Computed values

Crystal  Space group  Case  Functional  Remark  Result
cotunnite-type calcium fluoride  -  gadolinium substitutional on calcium, 1 in 8  TM  doubtful  net spin moment of the cell 6.346 μB; largest spin moment on one atom 6.200 μB
Tl₃ClBr₂(100) surface  No. 71  11.5 Å film  LDA  -  electron affinity 3.70 eV